Relaxed structures from a DFT study of Nb on Al's site in GaAl3P4 (P-43m)

They can include metastable forms and reference structures, such as a clean host or a free molecule. Learned potentials proposed many of the starting structures, and made any amorphous part.

A periodic cell (Al17Ga6NbP24, charge +2), relaxed in r2SCAN with forces of up to 0.15 eV/Å left:
48
Lattice="-5.4726 -5.4726 5.4726 -5.4726 5.4726 5.4726 -5.4726 0 -10.9453" pbc="T T T"
P -6.834 1.345 -6.823
Al -8.19 -2.697 -5.498
Ga -5.402 -0.043 -5.422
Al -8.232 2.776 -5.448
P -9.597 -4.119 -4.115
P -6.838 -1.378 -4.1
P -9.571 1.373 -4.103
Al -8.17 0.03 -2.768
Nb -10.95 -2.712 -2.727
Al -2.736 -0.012 -2.737
Al -10.945 2.742 -2.736
Al -5.473 2.733 -2.719
P -4.097 -1.372 -1.369
P -12.323 1.378 -1.37
P -6.834 1.359 -1.36
P -9.572 4.088 -1.367
P -9.568 -1.333 -1.336
Al -8.172 -2.773 0.025
Ga -5.466 -0.015 -0.007
Al -8.197 2.727 0.002
Ga -10.997 0.054 0.053
P -9.571 -4.093 1.383
P -12.316 -1.37 1.382
P -6.838 -1.364 1.364
P -9.558 1.367 1.374
P -4.119 1.368 1.372
P -6.848 4.101 1.367
Al -5.475 -2.741 2.718
Al -8.21 -0.02 2.736
Al -2.76 -0.022 2.69
Al -10.925 2.732 2.741
Al -5.494 2.731 2.731
Al -13.663 -0.019 2.783
P -6.848 -4.093 4.09
P -9.582 -1.363 4.107
P -4.108 -1.372 4.094
P -12.3 1.37 4.099
P -6.862 1.366 4.098
P -4.112 4.096 4.098
Al -8.249 -2.774 5.445
Ga -5.426 0.051 5.42
Ga -5.545 5.43 5.423
Ga -10.954 -0.013 5.477
Al -8.222 2.726 5.469
P -6.85 -1.339 6.811
P -9.586 1.36 6.832
P -6.847 4.086 6.84
Al -8.249 0.03 8.239

A periodic cell (Al17Ga6NbP24, atomic moments summing to 1.4 μB), relaxed in r2SCAN with forces of up to 0.14 eV/Å left:
48
Lattice="-5.4726 -5.4726 5.4726 -5.4726 5.4726 5.4726 -5.4726 0 -10.9453" pbc="T T T"
P -6.899 1.304 -6.784
Al -8.194 -2.734 -5.489
Al -8.227 2.738 -5.454
Ga -5.466 -0.029 -5.449
P -9.526 -4.165 -4.157
P -6.848 -1.381 -4.086
P -9.583 1.37 -4.096
P -4.099 1.363 -4.101
Nb -10.949 -2.732 -2.733
Al -5.478 -2.737 -2.72
Al -8.187 0.027 -2.736
Al -2.738 -0.006 -2.737
Al -10.947 2.737 -2.737
P -6.844 -4.11 -1.362
P -4.106 -1.371 -1.367
P -12.312 1.372 -1.377
P -6.826 1.381 -1.362
P -9.575 4.093 -1.366
P -9.52 -1.309 -1.309
Al -8.191 -2.741 0.024
Ga -10.951 0.029 0.024
Ga -5.471 -0.007 0
Al -8.207 2.736 0.002
P -12.305 -1.377 1.366
P -6.837 -1.363 1.384
P -9.575 1.387 1.385
P -4.103 1.363 1.362
P -6.841 4.104 1.367
Al -10.939 -2.739 2.73
Al -5.482 -2.737 2.744
Al -13.666 -0.025 2.744
Al -8.209 0.006 2.736
Al -2.755 -0.026 2.729
Al -5.47 2.735 2.719
P -6.849 -4.11 4.1
P -9.582 -1.364 4.087
P -4.114 -1.378 4.108
P -6.845 1.388 4.088
P -4.1 4.09 4.086
Al -8.229 -2.741 5.448
Ga -5.471 0.027 5.447
Ga -5.48 5.445 5.447
Ga -10.947 -0.008 5.47
Al -8.214 2.735 5.472
P -6.901 -1.309 6.783
P -9.596 1.382 6.835
P -6.845 4.095 6.837
Al -8.234 0.028 8.208

A periodic cell (Al17Ga6NbP24, charge -2, atomic moments summing to 1.3 μB), relaxed in r2SCAN:
48
Lattice="-5.4726 -5.4726 5.4726 -5.4726 5.4726 5.4726 -5.4726 0 -10.9453" pbc="T T T"
P -9.589 -1.393 -6.826
P -6.943 1.297 -6.771
Al -8.193 -2.741 -5.472
Ga -5.489 -0.03 -5.457
Al -8.229 2.737 -5.47
Ga -10.926 5.453 -5.48
P -9.502 -4.146 -4.151
P -6.849 -1.388 -4.074
P -9.584 1.377 -4.09
Nb -10.97 -2.785 -2.719
Al -5.477 -2.738 -2.718
Al -8.201 0.017 -2.734
Al -2.737 0.003 -2.735
Al -10.949 2.731 -2.736
P -4.104 -1.366 -1.366
P -9.521 -1.334 -1.355
P -12.31 1.376 -1.38
P -6.83 1.394 -1.367
P -9.57 4.102 -1.375
Al -8.201 -2.725 0.002
Ga -10.923 0.005 -0.009
Ga -5.478 0.002 -0.003
Al -8.214 2.748 -0.003
P -12.306 -1.384 1.35
P -9.568 -4.107 1.364
P -6.843 -1.359 1.386
P -1.379 -1.369 1.375
P -9.575 1.394 1.386
P -4.108 1.362 1.36
P -6.842 4.111 1.366
Al -10.941 -2.733 2.721
Al -5.483 -2.736 2.748
Al -13.656 -0.022 2.724
Al -8.208 0.024 2.736
Al -2.771 -0.029 2.743
Al -5.468 2.738 2.721
P -6.854 -4.107 4.108
P -9.58 -1.36 4.083
P -12.313 1.359 4.114
P -6.84 1.392 4.085
P -4.098 4.091 4.074
Al -8.217 -2.726 5.468
Ga -10.938 0.002 5.473
Ga -5.483 0.005 5.475
Al -8.201 2.745 5.474
P -6.893 -1.329 6.812
P -9.587 1.393 6.838
Al -8.213 0.017 8.201

A periodic cell (Al17Ga6NbP24, charge -2, atomic moments summing to 1.9 μB), relaxed in r2SCAN with forces of up to 0.12 eV/Å left:
48
Lattice="-5.4726 -5.4726 5.4726 -5.4726 5.4726 5.4726 -5.4726 0 -10.9453" pbc="T T T"
P -9.567 -1.391 -6.835
P -6.92 1.31 -6.756
Al -8.183 -2.76 -5.484
Al -8.237 2.714 -5.459
Ga -5.49 -0.014 -5.448
P -9.512 -4.144 -4.179
P -6.849 -1.4 -4.077
P -9.595 1.351 -4.09
P -4.097 1.364 -4.102
Nb -10.958 -2.747 -2.726
Al -5.476 -2.74 -2.717
Al -8.212 -0.006 -2.725
Al -2.739 -0.001 -2.736
Al -10.946 2.726 -2.737
P -6.841 -4.104 -1.358
P -4.109 -1.361 -1.362
P -12.296 1.35 -1.384
P -6.838 1.389 -1.373
P -9.578 4.115 -1.372
P -9.502 -1.334 -1.295
Al -8.194 -2.731 0.021
Ga -10.932 -0.006 0.014
Ga -5.485 0.006 0.003
Al -8.214 2.75 -0.008
P -12.326 -1.384 1.364
P -6.831 -1.359 1.402
P -1.371 -1.358 1.372
P -9.572 1.397 1.382
P -4.106 1.368 1.358
P -6.84 4.114 1.364
Al -10.949 -2.732 2.717
Al -13.68 0.01 2.725
Al -8.208 0.023 2.738
Al -2.747 0.003 2.748
Al -5.472 2.738 2.717
Al -5.474 -2.734 2.755
P -6.852 -4.11 4.102
P -9.591 -1.358 4.072
P -6.844 1.4 4.088
P -4.096 4.078 4.08
Al -8.227 -2.729 5.449
Ga -10.938 0.005 5.466
Ga -5.482 -0.007 5.454
Al -8.205 2.751 5.478
P -6.91 -1.332 6.758
P -9.582 1.387 6.843
Al -8.206 -0.006 8.192
Ga -10.928 -0.012 10.925

A periodic cell (Al17Ga6NbP24, charge -1, atomic moments summing to 0.8 μB), relaxed in r2SCAN with forces of up to 0.14 eV/Å left:
48
Lattice="-5.4726 -5.4726 5.4726 -5.4726 5.4726 5.4726 -5.4726 0 -10.9453" pbc="T T T"
P -6.881 1.309 -6.806
Al -8.2 -2.747 -5.487
Ga -5.495 -0.044 -5.456
Al -8.213 2.725 -5.473
P -9.529 -4.162 -4.149
P -6.861 -1.395 -4.071
P -9.578 1.377 -4.104
P -4.103 1.354 -4.109
Nb -10.943 -2.74 -2.738
Al -5.487 -2.744 -2.716
Al -8.197 0.027 -2.734
Al -2.737 -0.001 -2.74
Al -10.944 2.732 -2.743
P -4.103 -1.373 -1.373
P -12.309 1.375 -1.382
P -6.823 1.381 -1.364
P -9.573 4.086 -1.37
P -9.526 -1.32 -1.33
Al -8.206 -2.741 0.011
Ga -10.932 0.025 0.013
Ga -5.469 -0.012 -0.003
Al -8.211 2.735 -0.002
P -12.3 -1.384 1.356
P -6.839 -1.37 1.38
P -9.573 1.392 1.395
P -4.094 1.351 1.354
P -6.842 4.1 1.366
Al -10.938 -2.741 2.721
Al -5.477 -2.739 2.747
Al -13.669 -0.035 2.728
Al -8.209 0.003 2.735
Al -2.745 -0.031 2.735
Al -5.458 2.73 2.708
P -6.841 -4.119 4.101
P -9.578 -1.373 4.089
P -4.112 -1.381 4.106
P -12.322 1.35 4.112
P -6.842 1.393 4.071
P -4.085 4.079 4.064
Ga -5.483 0.023 5.45
Ga -5.449 5.432 5.448
Al -8.207 -2.741 5.458
Ga -10.947 -0.012 5.468
Al -8.209 2.733 5.468
P -6.881 -1.324 6.798
P -9.595 1.38 6.83
P -6.843 4.086 6.832
Al -8.218 0.023 8.195

A periodic cell (Al17Ga6NbP24, charge -1, atomic moments summing to 1.7 μB), relaxed in r2SCAN with forces of up to 0.14 eV/Å left:
48
Lattice="-5.4726 -5.4726 5.4726 -5.4726 5.4726 5.4726 -5.4726 0 -10.9453" pbc="T T T"
P -9.593 -1.394 -6.821
P -6.954 1.295 -6.759
Al -8.18 -2.739 -5.484
Ga -5.479 -0.022 -5.46
Al -8.243 2.735 -5.459
P -9.482 -4.16 -4.174
P -6.838 -1.382 -4.086
P -9.593 1.365 -4.087
Nb -10.959 -2.794 -2.723
Al -5.471 -2.736 -2.722
Al -8.195 0.013 -2.736
Al -2.738 0.004 -2.736
Al -10.949 2.734 -2.736
P -4.103 -1.364 -1.365
P -12.302 1.364 -1.384
P -6.829 1.393 -1.373
P -9.57 4.109 -1.376
P -9.513 -1.326 -1.341
Al -8.188 -2.723 0.006
Ga -10.93 0.001 -0.003
Ga -5.479 0.007 -0.003
Al -8.21 2.745 -0.006
P -9.564 -4.106 1.358
P -12.302 -1.389 1.351
P -6.837 -1.357 1.387
P -1.379 -1.363 1.376
P -9.574 1.391 1.379
P -4.11 1.365 1.366
P -6.844 4.112 1.363
Al -10.933 -2.735 2.721
Al -13.65 -0.022 2.722
Al -8.207 0.024 2.736
Al -2.776 -0.026 2.748
Al -5.476 2.739 2.721
Al -5.487 -2.738 2.751
P -6.858 -4.105 4.114
P -9.579 -1.356 4.083
P -12.311 1.364 4.108
P -6.842 1.392 4.092
P -4.109 4.092 4.086
Al -8.231 -2.723 5.468
Ga -10.939 0.006 5.472
Ga -5.487 0.002 5.473
Al -8.207 2.744 5.476
Ga -5.467 5.455 5.462
P -6.9 -1.328 6.809
P -9.589 1.392 6.843
Al -8.223 0.011 8.204

A periodic cell (Al17Ga6NbP24, charge +1, atomic moments summing to 0.7 μB), relaxed in r2SCAN with forces of up to 0.16 eV/Å left:
48
Lattice="-5.4726 -5.4726 5.4726 -5.4726 5.4726 5.4726 -5.4726 0 -10.9453" pbc="T T T"
P -6.852 1.293 -6.803
Al -8.196 -2.715 -5.489
Al -8.22 2.755 -5.462
Ga -5.432 -0.053 -5.435
P -9.568 -4.175 -4.147
P -6.842 -1.387 -4.088
P -9.569 1.37 -4.111
P -4.1 1.364 -4.099
Al -8.174 0.029 -2.758
Nb -10.946 -2.735 -2.736
Al -2.734 -0.01 -2.741
Al -10.947 2.733 -2.741
Al -5.466 2.731 -2.734
P -4.1 -1.371 -1.372
P -12.323 1.372 -1.367
P -6.829 1.369 -1.364
P -9.57 4.078 -1.369
P -9.554 -1.308 -1.326
Al -8.188 -2.765 0.016
Ga -10.968 0.042 0.042
Ga -5.47 -0.015 -0.008
Al -8.199 2.727 0.003
P -12.307 -1.376 1.369
P -6.844 -1.368 1.367
P -9.568 1.379 1.382
P -4.106 1.359 1.362
P -6.84 4.1 1.364
Al -5.479 -2.742 2.725
Al -8.209 -0.006 2.733
Al -2.755 -0.033 2.699
Al -5.475 2.732 2.716
Al -13.661 -0.031 2.765
Al -10.938 2.73 2.751
P -6.846 -4.107 4.091
P -9.574 -1.369 4.097
P -4.109 -1.379 4.095
P -12.309 1.36 4.104
P -6.844 1.377 4.081
P -4.097 4.087 4.082
Al -8.23 -2.764 5.449
Ga -5.445 0.04 5.421
Ga -5.509 5.424 5.423
Ga -10.946 -0.015 5.472
Al -8.214 2.725 5.459
P -6.859 -1.31 6.791
P -9.587 1.371 6.827
P -6.845 4.081 6.829
Al -8.24 0.029 8.219

A periodic cell (Al35Ga12NbP48, charge +2), relaxed in r2SCAN:
96
Lattice="5.4726 10.9453 5.4726 5.4726 5.4726 -10.9453 -5.4726 10.9453 -5.4726" pbc="T T T"
Al 2.775 16.389 -13.637
P 4.094 12.316 -12.322
P 1.37 15.038 -12.315
P 4.101 23.262 -12.309
Al 2.748 13.683 -10.931
Ga 0.063 16.373 -10.885
Al 2.771 19.121 -10.912
P 4.113 9.595 -9.583
P 1.371 12.311 -9.579
P -1.373 15.047 -9.575
P 4.103 15.06 -9.576
P 1.375 17.798 -9.555
P 4.102 20.53 -9.578
Nb 5.481 8.185 -8.204
Al 2.707 10.981 -8.164
Al 0.01 13.692 -8.199
Al 5.474 13.706 -8.207
Al 2.75 16.418 -8.191
Al 5.472 19.15 -8.209
Al 2.737 21.883 -8.197
Al 5.472 24.611 -8.21
P 4.086 6.82 -6.804
P 1.354 9.587 -6.842
P 6.839 9.607 -6.826
P -1.381 12.318 -6.849
P 4.099 12.34 -6.843
P 1.368 15.059 -6.837
P 6.842 15.06 -6.84
P 4.1 17.802 -6.837
P 1.368 20.526 -6.837
P 6.842 20.53 -6.839
P 4.099 23.266 -6.842
Ga -0.005 10.965 -5.465
Al -2.698 13.737 -5.51
Al 2.732 13.703 -5.459
Al 8.197 13.682 -5.484
Ga 0.007 16.436 -5.476
Ga 5.463 16.422 -5.48
Ga 10.882 16.374 -5.532
Al 8.174 19.122 -5.503
Al 2.731 19.159 -5.466
Ga 5.463 21.89 -5.473
Al 2.697 8.264 -5.435
Ga 5.416 11.01 -5.418
P 1.363 6.845 -4.112
P -1.37 9.581 -4.108
P 4.104 9.583 -4.088
P -4.082 12.29 -4.139
P 1.374 12.32 -4.106
P 6.853 12.32 -4.093
P 9.574 15.04 -4.103
P -1.356 15.056 -4.103
P 4.109 15.062 -4.102
P 1.372 17.79 -4.098
P 6.829 17.799 -4.101
P 4.1 20.53 -4.104
Al 8.173 16.393 -2.78
Al -2.701 16.454 -2.777
Al 2.745 5.491 -2.743
Al 0.009 8.225 -2.733
Al 5.473 8.216 -2.714
Al 2.732 10.961 -2.723
Al 0.019 13.689 -2.736
Al 5.463 13.689 -2.735
Al 2.734 16.419 -2.734
Al -0.008 19.153 -2.749
Al 5.454 19.163 -2.735
Al 2.726 21.892 -2.746
P 1.368 4.113 -1.385
P 4.096 6.85 -1.367
P 1.368 9.588 -1.367
P -1.358 12.326 -1.373
P 4.107 12.321 -1.368
P 1.369 15.054 -1.367
P 6.844 15.059 -1.369
P 4.097 17.795 -1.373
P 1.367 20.52 -1.37
Ga 0.06 5.535 -0.046
Al 2.746 8.231 -0.003
Ga 0.007 10.951 0.009
Ga 5.475 10.95 -0.001
Al 2.739 13.686 -0.005
Al 8.205 13.68 -0.005
Ga 0.005 16.416 -0.002
Ga 5.461 16.424 -0.009
Al 2.734 19.152 0.002
P 1.375 6.866 1.375
P 4.105 9.589 1.37
P 1.371 12.328 1.365
P 6.842 12.322 1.368
P 4.103 15.056 1.362
P 1.37 17.791 1.367
Al 2.723 10.946 2.722
Al 5.472 13.69 2.714
Al 2.733 16.412 2.725
P 4.096 12.33 4.083

A periodic cell (Al35Ga12NbP48, atomic moments summing to 1.3 μB), relaxed in r2SCAN:
96
Lattice="5.4726 10.9453 5.4726 5.4726 5.4726 -10.9453 -5.4726 10.9453 -5.4726" pbc="T T T"
Al 0.002 13.682 -13.681
P 1.369 15.049 -12.312
Al 2.738 13.683 -10.945
Ga 0.001 16.397 -10.92
Al 2.753 19.156 -10.925
P 4.064 9.62 -9.622
P 1.365 12.322 -9.581
P -1.375 15.037 -9.562
P 4.105 15.051 -9.577
P 1.372 17.788 -9.571
P 6.842 17.788 -9.574
P 4.113 20.527 -9.568
Al 0.003 8.208 -8.21
Nb 5.476 8.2 -8.205
Al 2.722 10.961 -8.207
Al 0.004 13.68 -8.209
Al 5.473 13.682 -8.209
Al 2.738 16.416 -8.207
Al 5.474 19.154 -8.209
Al 2.738 21.889 -8.204
P -1.359 12.311 -6.855
P 6.835 20.524 -6.85
P 4.052 6.791 -6.79
P 1.37 9.577 -6.843
P 6.885 9.629 -6.792
P 4.1 12.321 -6.842
P 1.369 15.05 -6.844
P 6.841 15.05 -6.842
P 4.104 17.79 -6.845
P 1.368 20.521 -6.842
P 4.102 23.265 -6.843
Al 2.734 2.733 -5.469
Ga -0.004 5.475 -5.469
Al -2.733 8.206 -5.474
Al 2.718 8.211 -5.451
Ga 0.003 10.946 -5.475
Al -2.717 13.684 -5.495
Al 2.735 13.684 -5.472
Al 8.209 13.684 -5.472
Ga 0.001 16.418 -5.476
Ga 5.472 16.419 -5.472
Al 2.738 19.153 -5.475
Al 8.194 19.152 -5.49
Ga 5.472 21.891 -5.475
Ga 5.471 10.972 -5.449
P -4.053 12.265 -4.155
P 1.36 6.839 -4.09
P -1.357 9.569 -4.111
P 4.103 9.58 -4.101
P 1.371 12.316 -4.103
P 6.848 12.33 -4.086
P 4.103 15.05 -4.104
P 9.578 15.048 -4.106
P -1.369 15.051 -4.107
P 1.373 17.785 -4.108
P 6.844 17.787 -4.103
P 4.107 20.519 -4.107
Al 0 2.735 -2.737
Al 2.735 5.47 -2.734
Al 0 8.211 -2.735
Al 5.472 8.209 -2.736
Al -2.718 10.924 -2.736
Al 2.733 10.941 -2.734
Al -0.001 13.681 -2.738
Al 5.463 13.683 -2.729
Al -2.718 16.435 -2.739
Al 2.735 16.415 -2.737
Al 8.19 16.393 -2.737
Al 0.007 19.152 -2.747
Al 2.741 21.888 -2.742
P 1.367 4.105 -1.372
P 4.1 6.844 -1.372
P -1.378 6.852 -1.382
P 1.365 9.577 -1.368
P -1.373 12.318 -1.372
P 4.095 12.314 -1.371
P 1.367 15.048 -1.371
P 6.828 15.04 -1.361
P -1.36 17.801 -1.37
P 4.102 17.788 -1.375
P 1.377 20.511 -1.385
Ga 0.003 5.495 -0.021
Al 2.736 8.211 -0.001
Ga -0.001 10.949 -0.001
Ga 5.471 10.947 -0.002
Al 2.733 13.681 0.001
Ga 0.002 16.42 -0.001
Ga -0.001 21.87 -0.024
P 1.372 6.846 1.368
P 4.105 9.576 1.366
P 6.841 12.313 1.371
P 4.102 15.047 1.368
P 1.371 17.791 1.369
Al 2.736 10.941 2.733
Al 2.735 16.414 2.732
P 4.1 12.314 4.097

A periodic cell (Al35Ga12NbP48, charge -1, atomic moments summing to 1.6 μB), relaxed in r2SCAN:
96
Lattice="5.4726 10.9453 5.4726 5.4726 5.4726 -10.9453 -5.4726 10.9453 -5.4726" pbc="T T T"
Al -0.001 13.69 -13.679
P 4.087 12.325 -12.325
P 1.367 15.058 -12.311
Ga 5.455 10.947 -10.953
Ga 0.005 10.944 -10.945
Al -2.739 13.675 -10.939
Al 2.729 13.683 -10.947
Ga -0.026 16.415 -10.943
Al 2.76 19.153 -10.937
Ga 5.469 21.893 -10.946
P 4.034 9.608 -9.623
P 1.365 12.324 -9.578
P -1.376 15.038 -9.563
P 4.108 15.046 -9.579
P 1.369 17.785 -9.585
P 6.847 17.785 -9.566
P 4.114 20.524 -9.562
P 6.838 23.262 -9.572
Nb 5.479 8.21 -8.207
Al 2.717 10.939 -8.215
Al -0.004 13.675 -8.217
Al 5.474 13.668 -8.212
Al 2.729 16.411 -8.22
Al 5.473 19.156 -8.208
Al 2.738 21.89 -8.206
Al 8.204 21.885 -8.211
P -1.362 12.309 -6.86
P 1.369 15.04 -6.851
P 4.096 17.784 -6.854
P 6.832 20.518 -6.854
P 4.023 6.797 -6.809
P 1.358 9.572 -6.842
P 6.92 9.617 -6.795
P 4.098 12.304 -6.848
P 6.838 15.045 -6.844
P 9.573 17.78 -6.832
P 1.364 20.52 -6.845
P 4.103 23.263 -6.842
Ga 0.002 5.471 -5.463
Al 2.711 8.195 -5.466
Ga -5.452 10.932 -5.471
Ga -0.007 10.937 -5.478
Ga 5.488 10.948 -5.467
Al -2.718 13.671 -5.477
Al 2.736 13.669 -5.481
Al 8.213 13.684 -5.467
Ga 0.008 16.411 -5.476
Ga 5.464 16.413 -5.473
Al 8.187 19.148 -5.476
Al 2.738 19.152 -5.478
P 1.365 6.831 -4.077
P -1.355 9.553 -4.107
P 4.098 9.572 -4.115
P -4.026 12.263 -4.137
P 1.368 12.308 -4.107
P 6.844 12.327 -4.087
P -1.357 15.048 -4.11
P 4.096 15.038 -4.105
P 9.572 15.053 -4.102
P 1.376 17.785 -4.108
P 6.83 17.776 -4.105
P 4.106 20.516 -4.109
Al -0.002 2.73 -2.723
Al 2.733 5.458 -2.724
Al -0.003 8.193 -2.733
Al 5.47 8.205 -2.748
Al -2.712 10.926 -2.739
Al 2.731 10.928 -2.744
Al 0.001 13.675 -2.74
Al 5.461 13.672 -2.729
Al -2.713 16.418 -2.735
Al 2.738 16.411 -2.737
Al 8.182 16.4 -2.73
Al 5.473 19.145 -2.737
Al 0.014 19.153 -2.741
Al 2.74 21.885 -2.743
P 1.368 4.098 -1.359
P 4.106 6.84 -1.372
P 1.366 9.566 -1.37
P -1.361 12.31 -1.37
P 4.083 12.309 -1.376
P 1.365 15.046 -1.371
P 6.822 15.027 -1.361
P -1.359 17.807 -1.373
P 4.102 17.782 -1.37
P 1.382 20.509 -1.383
Al 2.734 8.199 0
Ga 0.008 10.945 0
Ga 5.465 10.946 -0.003
Al 2.732 13.679 0.004
Al 2.739 19.146 0.002
P 1.374 6.833 1.367
P 4.105 9.569 1.367
P 6.836 12.311 1.372
P 4.102 15.042 1.374
Al 2.744 10.938 2.743

A periodic cell (Al35Ga12NbP48, charge +1, atomic moments summing to 0.7 μB), relaxed in r2SCAN:
96
Lattice="5.4726 10.9453 5.4726 5.4726 5.4726 -10.9453 -5.4726 10.9453 -5.4726" pbc="T T T"
P 1.373 15.038 -12.314
P 4.101 23.262 -12.313
Al 2.748 13.681 -10.941
Ga 0.033 16.375 -10.899
Ga 5.474 16.422 -10.942
Al 2.753 19.137 -10.926
P 4.114 9.622 -9.608
P 1.373 12.312 -9.58
P -1.369 15.032 -9.564
P 4.105 15.054 -9.576
P 1.375 17.789 -9.563
P 4.102 20.526 -9.576
Nb 5.48 8.189 -8.203
Al 2.721 10.966 -8.185
Al 0.007 13.677 -8.198
Al 5.475 13.691 -8.209
Al 2.745 16.415 -8.198
Al 0.001 19.155 -8.2
Al 5.474 19.151 -8.209
Al 2.736 21.886 -8.2
Al 5.474 24.616 -8.21
P 4.091 6.789 -6.789
P 1.366 9.577 -6.844
P 6.84 9.635 -6.804
P -1.376 12.308 -6.847
P 4.099 12.331 -6.841
P 1.367 15.053 -6.839
P 6.842 15.053 -6.842
P 4.104 17.795 -6.84
P 1.368 20.522 -6.84
P 6.847 20.524 -6.842
P 4.104 23.261 -6.842
Ga -0.003 5.476 -5.475
Ga -0.001 10.951 -5.47
Al -2.714 13.707 -5.495
Al 2.734 13.694 -5.466
Al 8.2 13.68 -5.477
Ga 0.002 16.425 -5.476
Ga 5.471 16.419 -5.476
Al 8.194 19.135 -5.489
Al 2.734 19.154 -5.472
Ga 5.471 21.886 -5.474
Al 2.737 24.62 -5.471
Al 2.717 8.237 -5.449
Ga 5.442 10.996 -5.425
P -4.091 12.26 -4.155
P 1.37 6.843 -4.105
P -1.369 9.575 -4.113
P 4.102 9.58 -4.093
P 1.373 12.316 -4.106
P 6.85 12.329 -4.083
P -1.365 15.048 -4.104
P 9.575 15.039 -4.106
P 4.108 15.055 -4.102
P 1.371 17.784 -4.105
P 6.841 17.794 -4.101
P 4.104 20.521 -4.107
Al -2.715 16.44 -2.76
Al 8.187 16.395 -2.759
Al -0.006 19.145 -2.752
Al 2.746 5.476 -2.741
Al 0.006 8.221 -2.74
Al -2.711 10.922 -2.715
Al 2.733 10.952 -2.728
Al 0.01 13.682 -2.738
Al 5.468 13.69 -2.728
Al 2.735 16.415 -2.736
Al 5.465 19.156 -2.736
Al 2.731 21.882 -2.744
P 1.372 4.105 -1.382
P 4.099 6.846 -1.371
P -1.373 6.851 -1.389
P 1.367 9.584 -1.369
P -1.368 12.323 -1.375
P 4.104 12.319 -1.369
P 1.368 15.05 -1.37
P 6.844 15.05 -1.362
P 4.103 17.788 -1.375
P 1.368 20.503 -1.385
Ga 0.034 5.518 -0.045
Al 2.741 8.221 -0.004
Ga 5.474 10.947 -0.002
Al 2.737 13.683 -0.003
Ga 0.002 16.415 -0.003
Al 2.736 19.147 -0.004
P 1.375 6.856 1.367
P 4.105 9.582 1.366
P 1.37 12.321 1.366
P 6.843 12.313 1.369
P 4.106 15.05 1.364
P 1.37 17.787 1.366
Al 2.729 10.942 2.726
Al 5.474 13.681 2.724
Al 2.738 16.413 2.726
P 4.097 12.319 4.088
Ga 5.44 10.901 5.423

A periodic cell (Al17Ga6NbP24, charge +2), relaxed in HSE06:
48
Lattice="-5.4726 -5.4726 5.4726 -5.4726 5.4726 5.4726 -5.4726 0 -10.9453" pbc="T T T"
P -6.849 1.346 -6.822
Al -8.183 -2.685 -5.501
Ga -5.398 -0.043 -5.426
Al -8.238 2.787 -5.442
P -9.58 -4.12 -4.118
P -6.835 -1.372 -4.098
P -9.571 1.375 -4.105
Al -8.169 0.036 -2.772
Nb -10.952 -2.726 -2.73
Al -2.737 -0.014 -2.737
Al -10.947 2.74 -2.737
Al -5.471 2.735 -2.718
P -4.099 -1.372 -1.37
P -12.324 1.378 -1.366
P -6.837 1.363 -1.363
P -9.57 4.08 -1.368
P -9.565 -1.343 -1.345
Al -8.172 -2.779 0.033
Ga -5.471 -0.015 -0.009
Al -8.196 2.725 0.007
Ga -10.995 0.052 0.054
P -9.573 -4.096 1.386
P -12.318 -1.366 1.386
P -6.842 -1.365 1.366
P -9.562 1.368 1.376
P -4.12 1.37 1.369
P -6.847 4.101 1.367
Al -5.475 -2.738 2.718
Al -8.21 -0.017 2.736
Al -2.762 -0.023 2.678
Al -10.927 2.733 2.744
Al -5.494 2.733 2.729
Al -13.658 -0.021 2.794
P -6.848 -4.095 4.086
P -9.576 -1.366 4.106
P -4.103 -1.368 4.09
P -12.301 1.371 4.104
P -6.857 1.367 4.098
P -4.115 4.1 4.099
Al -8.249 -2.78 5.44
Ga -5.425 0.05 5.418
Ga -5.549 5.431 5.424
Ga -10.949 -0.014 5.478
Al -8.224 2.724 5.465
P -6.856 -1.344 6.818
P -9.583 1.364 6.835
P -6.849 4.081 6.839
Al -8.252 0.036 8.244

A periodic cell (Al17Ga6NbP24, charge +1, net moment 1 μB), relaxed in HSE06 with forces of up to 0.17 eV/Å left:
48
Lattice="-5.4726 -5.4726 5.4726 -5.4726 5.4726 5.4726 -5.4726 0 -10.9453" pbc="T T T"
P -6.841 1.304 -6.824
Al -8.203 -2.725 -5.483
Al -8.213 2.751 -5.471
Ga -5.442 -0.048 -5.438
P -9.584 -4.162 -4.121
P -6.846 -1.395 -4.088
P -9.565 1.372 -4.114
P -4.101 1.364 -4.103
Al -8.178 0.025 -2.758
Nb -10.95 -2.726 -2.733
Al -2.735 -0.007 -2.74
Al -10.94 2.733 -2.742
P -4.097 -1.374 -1.371
P -12.32 1.377 -1.371
P -6.833 1.371 -1.37
P -9.571 4.084 -1.369
P -9.568 -1.315 -1.341
Al -8.196 -2.761 0.009
Ga -10.971 0.039 0.039
Ga -5.468 -0.01 -0.012
Al -8.203 2.726 0.002
P -12.304 -1.386 1.372
P -6.845 -1.368 1.358
P -9.57 1.377 1.383
P -4.1 1.362 1.361
P -6.846 4.102 1.362
Al -10.93 -2.742 2.744
Al -5.482 -2.741 2.721
Al -8.206 -0.008 2.731
Al -2.755 -0.033 2.703
Al -5.482 2.727 2.71
Al -13.662 -0.031 2.758
Al -10.938 2.729 2.753
P -6.84 -4.109 4.093
P -9.567 -1.368 4.104
P -4.109 -1.388 4.095
P -12.316 1.361 4.101
P -6.848 1.377 4.084
P -4.101 4.078 4.077
Ga -5.445 0.037 5.422
Ga -5.5 5.427 5.429
Al -8.218 -2.762 5.453
Ga -10.947 -0.01 5.473
Al -8.213 2.727 5.466
P -6.848 -1.316 6.806
P -9.583 1.369 6.835
P -6.841 4.084 6.835
Al -8.236 0.025 8.223
